Simulation summary

HISS predicts that a vacancy of O in InGaZnO4 [P2/m] (with its cations ordered, on the O site with 1 Ga + 3 In neighbours at a mean 2.15 Å, net spin 0 μB at charge +2 and 1 μB at charge +1, in a metastable form at charge +1) (remark: one charge is never the lowest (negative U)) has an offset ΔQ of the potential energy curve minima for charge states +2 and +1 of 3.78 amu^½ Å and a ΔR_max between charge states +2 and +1 of 0.22 angstrom.
HSE gives Nb₅B₆ [Cmmm, orthorhombic] (r2SCAN-relaxed structure, a < c < b) a ballistic conductance per unit area across the (111) plane of 0.572 ×10¹⁵ S/m².
transition-state theory on r²SCAN on r²SCAN+rVV10 geometries predicts that one NH3 molecule in Si₂₂C₂₂O₃₃H₆₆ model of organosilicate glass (SiCOH) with a methyl-to-silicon ratio of 1 (remark: not checked against measurements; the glass is a bond-switching model; uncertain by an order of magnitude or more; a real film may be far more permeable; in some cells what the saddle joins is unconfirmed, or the barrier is only a lower bound for its path, or a lower path may be missing, or one of the path's saddles is unconfirmed, so the barrier may be too low, or the top is approximate, as no saddle converged, or the gas only turns or shifts at the saddle) has a base-10 logarithm of the dilute-gas permeability P in mol/(m s Pa) at 25 °C, median across 5 cells of -18.9, a base-10 logarithm of the dilute-gas permeability P in mol/(m s Pa) at 200 °C, median across 5 cells of -17.4 and a base-10 logarithm of the dilute-gas permeability P in mol/(m s Pa) at 400 °C, median across 5 cells of -16.5.
ωB97M-V//ωB97X-D3(BJ) gives the gas-phase dissociation GaBr3(C2H4)⁺ → GaBr2(C2H4)⁺ + Br (remark: not checked against measurements) a dissociation energy at 0 K of 0.76 eV.
r²SCAN + Boltzmann transport gives α-Al₃Y (remark: this method missed its lab check) an electron-phonon resistivity at 295 K along [100] of 22.8 μΩ·cm, an electron-phonon resistivity at 295 K along [001] of 9.26 μΩ·cm and a directionally averaged electron-phonon resistivity at 295 K of 15.3 μΩ·cm.
r²SCAN-D4//ωB97X-D3(BJ) predicts that the gas-phase ion-pair formation e⁻ + AlH2(NMe3) → AlH(NMe3)⁺ + H⁻ + e⁻ (remark: not checked against measurements) has a thermodynamic threshold (T = 0 K) of 8.07 eV.
HSE06 ΔSCF on r²SCAN geometries predicts that a Ga atom (neighbours O at 1.81, 1.84, 1.86 and 1.91 Å; nearest metal Ga at 2.71 Å; 3.41 Å from the defect) at an O vacancy (charge +2; the missing O was bonded to 1 In and 2 Ga; nearest metals Ga at 2.1 Å, In at 2.1 Å, Ga at 2.2 Å, Ga at 2.6 Å and Ga at 3.4 Å) in amorphous ternary oxide containing indium and gallium in a mole ratio of 1 to 2 (remark: not checked against measurements; a learned potential made the glass; includes a lasting rearrangement of the glass; without the cell's charged background, about 0.2 eV higher per unit of positive charge) has a ΔBE(Ga 2p) relative to the Ga mean in the defect-free film of 0.44 eV.
r²SCAN with a full core hole gives an O atom (neighbours Zn at 1.94 Å (which has 4 O), In at 2.05 Å (6 O), Zn at 2.07 Å (6 O), Zn at 2.14 Å (5 O)) in amorphous 1:3:2 indium-gallium-zinc oxide (quenched structure 2, no defects, broadening of 1 eV, energy axis shifted so the ZnO peak matches experiment) (remark: such values missed their lab check; a learned potential made the glass) an oxygen K-edge photoabsorption onset (defined by σ reaching 0.25 Mb) of 531.81 eV, a normalized first moment of the O K-edge XAS spectrum over 528–548 eV of 538.47 eV, an oxygen K-edge absorption peak energy (1st of 3 peaks) of 535.0 eV, an O K-edge absorption peak energy (2nd of 3 peaks) of 539.2 eV and an O K-edge XAS peak energy E_peak (3rd of 3) of 546.1 eV.
ωB97M(2)//PBE0-D3(BJ) predicts that the gas-phase reaction WO → W + O (remark: not checked against measurements; spin-orbit coupling is treated only roughly; a ground state's spin is unsure) has a BDE at 298 K of 725.5 kJ/mol.
r²SCAN+rVV10 predicts that monoclinic P21/c ZrO₂ doped with 3.12% C on the cation sites (fully relaxed, single Zr₃₁CO₆₄ SQS) has a mean static relative permittivity at constant strain of 18.9, a lowest principal clamped static permittivity ε^S of 16.1, an intermediate principal component of the static permittivity tensor (clamped) of 19.9 and a highest principal component of the static clamped-strain permittivity of 20.8.
HSE gives the Cr interstitial in ferroelectric orthorhombic HfO₂ (Δμi = 0 for all elements, relative to the elemental phases) (remark: a lower state may be missing; a hybrid suits this metal reservoir poorly; not checked against measurements) a midgap formation energy of 2.10 eV, a thermodynamically stable charge state at EF = E_VBM + Eg/2 of 3 e, a ΔEf(q = +4) with the Fermi energy at the VBM of -7.75 eV, a ΔEf(q = +3) with the Fermi energy at the VBM of -7.01 eV, a ΔEf(q = +2) with the Fermi energy at the VBM of -3.35 eV and a ΔEf(q = +1) with the Fermi energy at the VBM of 0.73 eV.
ωB97M-V//ωB97X-D3(BJ) gives the gas-phase dissociative ionization e⁻ + Te(SiMe3)2 → Te(SiMe3)⁺ + SiMe3 + 2 e⁻ (remark: not checked against measurements) a thermodynamic threshold (T = 0 K) of 10.91 eV.
RPBE ΔSCF on r²SCAN+rVV10 geometries gives a C atom (bonded to 3 F and C; C-F 1.34 to 1.35 Å, C-C 1.51 Å) of intact adsorbed hexafluoroacetylacetone (enol) on pristine W(110) (surface coverage 0.88 nm⁻²) (remark: its lab check passed, but had no case like this) a BE(C 1s) relative to the Fermi edge with single-line experimental calibration of 291.18 eV.
B2GP-PLYP-D3(BJ)//ωB97X-D3(BJ) gives the gas-phase dissociative ionization e⁻ + AlH2(OEt) → AlH(OEt)⁺ + H + 2 e⁻ (remark: not checked against measurements) a thermodynamic threshold (T = 0 K) of 10.20 eV.
DD-PBE0 predicts that an O vacancy holding one H in amorphous Ga-Zn oxide (Ga:Zn = 1:1) (Fermi level at the CB minimum, reservoirs ½O₂ and ½H₂) (remark: a learned potential made the glass; not checked against measurements) has a site-to-site standard deviation of the formation energy in charge state +1 of 0.39 eV.
binary-encounter-Bethe (BEB) theory on Hartree-Fock orbitals with an ωB97M-V threshold predicts that gaseous NbMe4 (name: tetramethylniobium) (remark: not checked against measurements; Hartree-Fock's electronic state may differ from DFT's) has a maximum of the total ionization cross section σ_ion(E) for electron collisions of 17.6 Å² and an electron impact energy at maximum σ_ion of 70 eV.
r²SCAN+rVV10 gives one H2 molecule on free-standing graphene with a Stone-Wales defect (remark: r2SCAN+rVV10 missed its lab check on the few such cases measured) a physisorption binding energy Eb (negative for a bound state) of -0.039 eV.
harmonic transition-state theory on optB88-vdW//rev-vdW-DF2 gives Al(CH₃)₂Cl₂(a) → Al(CH₃)Cl₂(a) + CH₃(a), RhAl(110), Al/Rh termination (remark: the same calculation in rev-vdW-DF2 missed its lab check on barriers) a log10 of the forward rate constant in s⁻¹ at 200 °C of 8.7, a log10 of the forward rate constant in s⁻¹ at 300 °C of 9.2, a log10 of the forward rate constant in s⁻¹ at 400 °C of 9.6 and a log10 of the site-normalized backward rate constant in s⁻¹ at unit coverages, 300 °C of 6.5.
r²SCAN+rVV10 gives Cr adatom on free-standing 1L 1H-MoSe₂ with one V_Mo point defect (at the site where it adsorbs) an electrons lost by Cr according to Bader charge analysis of 1.08 e, a Hirshfeld magnetic moment of Cr of 1.65 μ_B, a net spin moment of 0 μ_B and a minimum Cr–Se distance of 2.46 angstrom.
ωB97M-V//ωB97X-D3(BJ) predicts that the gas-phase silylation HfF4 + SiH4 → Hf(SiH3)F3 + HF has an Eckart tunneling correction factor for the highest transition state at 100 °C of 1, an Eckart tunneling correction factor for the highest transition state at 200 °C of 1, an Eckart tunneling correction factor for the highest transition state at 300 °C of 1 and an Eckart tunneling correction factor for the highest transition state at 400 °C of 1.
HSE06-D3(BJ)//r²SCAN+rVV10 gives the reaction GeCl4 → GeCl3* + Cl* on dried amorphous SiO₂ with 1.4 × 10¹⁴ free OH/cm² and strained, exposed surface Si (surface cell area 1.45 nm²) (remark: not checked against measurements; one patch of a glass that a learned potential made; the slab has a lower form) a reaction energy from the separated reactants to the adsorbed products of -1.06 eV.
r²SCAN predicts that wurtzite GaN alloyed with La at 25% of the cation sites (stress-free, single Ga₃₆La₁₂N₄₈ special quasirandom structure, lowest-barrier path found without constraints for polarization reversal in 48 formula units) (remark: not checked against measurements) has a ferroelectric switching barrier of 50.4 meV per formula unit.
optB88-vdW//rev-vdW-DF2 predicts that Ru(C2H5)Cp(CO)2 adsorbed on Ru(0001) precovered with 1.3 (Cp) per nm² (supercell area of 1.59 nm²) (remark: the same calculation in rev-vdW-DF2 missed its lab check on clean surfaces) has a binding energy to the surface (negative if bound) of -2.70 eV and an adsorption energy penalty vs. the clean surface (positive = weaker binding) of -0.06 eV.
r²SCAN + Landauer transport predicts that N at the asymmetric Σ75 52.2° GB with planes (3 4̄ 0)/(2 1̄1 10) in face-centred cubic Rh (lowest configuration found in the search, areal density 3.69 solute atoms/nm²) (remark: this method missed its lab check on pure metals' clean boundaries; the solute changed the boundary's structure; a lower structure may exist) has an increase in resistance-area product over the clean boundary of 0.092 fΩ m², a RA product of 0.506 fΩ m², a mean electron reflection probability for incidence from the (3 4̄ 0) grain of 54.3 %, a mean electron reflection probability for incidence from the (2 1̄1 10) grain of 53.9 % and a ballistic Landauer conductance per unit area of 1.069 ×10¹⁵ S/m².